formula  space group  system  functional  remark  isotropic ¹³⁹La hyperfine coupling a [MHz]  axial ¹³⁹La hyperfine coupling b (A∥ = a + 2b) [MHz]
hexagonal La2O3  P-3m1  Hf on La's site next to interstitial O, charge 0, spin 1/2, about Cs symmetry, nucleus: La with 7 O at 2.37 to 2.72 Å, 2.42 Å from the atom with the most spin  PBEsol on HSE06 geometries  this charge is never the stable one; the isotropic part lacks core polarization  59.2  23.9